First-principles data

We ran PBEsol on a thin (001)-oriented layer of Ta2NbGe4Si2 (thickness t ≈ 13 Å (ordered-cell indices), V substitution at the outermost Ge sites) and found that its density of states within about 0.2 eV of the Fermi energy is 0.915 states/eV per atom, its spin polarization ratio near the Fermi energy is -16.08 % and its maximum spin magnetic moment on a single atom is 0.628 μB.
When Ta2NbB2 (P4/mbm) is calculated with WC, the computed E_gap is 0.0 eV.
When a (11-20)-oriented Sr2H3I surface (P-3m1) (8.5 Å thick layer) is calculated with PBE, the ionization potential (IP) is 3.9 eV.
We ran optB88-vdW on a neutral Mo vacancy in MoSSe (P6_3mc) (supercell of 24 atoms) (remark: doubtful: the moment doesn't fit the electron count, so bands are partly filled on this k-mesh) and found that its net μ_spin per cell is 1.147 μB and its maximum spin magnetic moment on a single atom is 0.169 μB.